compound & symmetry & case & method & result \\
\hline
Re3B & Cmcm & at 6 GPa & DFT (PBE) & maximum distance from Re to its first-shell neighbors 2.237 angstrom; relative change in volume ΔV/V_0 -1.571 % \\
B4Re & Immm & (010)-plane biaxial strain: +0.75% & DFT (PBE) & maximum distance from Re to its first-shell neighbors 2.309 angstrom; out-of-plane strain normal to (010) -0.457 % \\
CRe2SiY & Cmcm & - & DFT (PBE) & maximum distance from Re to its first-shell neighbors 1.943 angstrom \\